1. non-crystalline In–Ga–Zn oxide with [In]:[Ga]:[Zn] = 2:1:3, Zn atom (bonded to 4 O; 3.08 Å from the defect) at an O vacancy (charge +2; the missing O was bonded to 1 In, 1 Ga and 2 Zn; nearest metals Zn at 1.8 Å, In at 2.1 Å, Zn at 2.5 Å, Ga at 2.7 Å and Zn at 3.1 Å): r2SCAN meta-GGA (remark: such values missed their lab check; a learned potential made the glass; includes a lasting rearrangement of the glass) nuclear quadrupole coupling constant C_Q of ⁶⁷Zn 20.6 MHz, electric field gradient asymmetry parameter 0.62